DFT results

Task: estimate the HSE06@PBE result for HfSnO4 [#8].
Answer: computed band-gap energy 4.36 eV